NbMo₂Pt₄Al₄ (Cm), neutral vacant Pt site (next to 2 Al, 2 Mo, 2 Nb and 6 Pt), supercell size: 33 atoms, reference: pure elements by vdW-DF3-opt1 (remark: doubtful: it includes the strain energy of another functional's geometry) → energy of formation 2.24 eV
Ru₂PtCuAl₂ (Cmmm), neutral Al-on-Cu antisite defect, supercell size: 24 atoms, reference: pure elements by DFT-PBEsol → energy of formation -2.46 eV
MgZnO₂ (Cmmm), neutral vacant O site (site 3 of 4), supercell size: 24 atoms, reference: pure elements by DFT-PBEsol → energy of formation 4.78 eV
Cd5Zn2S6Se (R3m), neutral S vacancy (site 3 of 6), 42-atom cell, from the pure elements by optB88-vdW (remark: doubtful: it includes the strain energy of another functional's geometry) → energy of formation 2.50 eV
Sc3PtC (Imma), neutral Sc-on-Pt antisite, 30-atom cell, from the pure elements by r2SCAN+SOC (remark: doubtful: it includes the strain energy of another functional's geometry) → energy of formation 3.74 eV
Dion–Jacobson CsBa₂Nb₃O₁₀, neutral vacant Ba site, supercell size: 32 atoms, reference: pure elements by SOGGA11 (remark: doubtful: it includes the strain energy of another functional's geometry) → energy of formation 7.75 eV
Ba2Au4ZnGe3 (P-4m2), neutral Zn-on-Au antisite (site 2 of 3), 30-atom cell, from the pure elements by DFT-r2SCAN → energy of formation 0.15 eV
B6N3P2As (P3m1), neutral N-on-P antisite (site 2 of 2), 48-atom cell, from the pure elements by DFT-HSE06 (remark: doubtful: it includes the strain energy of another functional's geometry) → energy of formation -0.75 eV
In5Al3As8 (Pm), neutral In vacancy (site 2 of 5), 32-atom cell, from the pure elements by PET-OMat-S (machine-learned potential) → energy of formation 3.00 eV
CsRb₂Ag₃As₂ (R3̄m), neutral vacant Rb site, supercell size: 32 atoms, reference: pure elements by DFT-PBEsol → energy of formation 1.92 eV
AgInSeO₅ (C2/c), neutral vacant O site (3-fold site), supercell size: 32 atoms, reference: pure elements by DFT-HSE06 (remark: doubtful: it includes the strain energy of another functional's geometry) → energy of formation 2.71 eV
Ga₃Al₅P₂As₆ (R3m), neutral vacant As site (site 3 of 6), supercell size: 48 atoms, reference: pure elements by DFT-PBEsol → energy of formation 3.27 eV
La2RhAgBi4 (P-4m2), neutral La-on-Ag antisite, 32-atom cell, from the pure elements by DFT-r2SCAN (remark: doubtful: the cell's symmetry or starting geometry may have kept it from a lower structure) → energy of formation -0.36 eV
MgCd₂Zn₃O₆ (Pm), neutral vacant Cd site (site 2 of 2), supercell size: 24 atoms, reference: pure elements by DFT-PBEsol → energy of formation 4.69 eV
BaPdBiSb (P2₁/m), neutral Pd self-interstitial, supercell size: 32 atoms, reference: pure elements by DFT-PBEsol → energy of formation -0.23 eV
Ba₂Ga₇Sn (P4̄m2), neutral vacant Ba site, supercell size: 30 atoms, reference: pure elements by vdW-DF-cx (remark: doubtful: it includes the strain energy of another functional's geometry) → energy of formation 3.38 eV